| Formula | System | Functional | Remark | Result |
|---|---|---|---|---|
| alpha-cristobalite SiO$_2$ (101) surface carrying 4.9 × 10¹⁴ single silanols/cm² | band of the rock of CH3 bonded to N (mixed with the antisymmetric deformation of CH3 bonded to N; the highest in wavenumber of 3 such; one mode per cell) at the reacting site after the step O-H* + Mo(NtBu)2(NMe2)2 → O-Mo(NtBu)2(NMe2)* + HNMe2, lateral cell size 1.6 nm² | DFT-PBEsol | not checked against measurements; the product may have lower forms | infrared intensity (per cell, field normal to the surface) 0.1 km/mol |
| Cl/Si(100)-(2×1) at one Cl per dimer atom | GeCl4 adsorbed, at a gas pressure of 10 Pa, in a 1.18 nm² simulation cell | transition-state theory on ωB97M-V//r²SCAN+rVV10 | not checked against measurements | log10 of the equilibrium fractional coverage by the intact molecule, ignoring reactions (250 °C) -9.4 |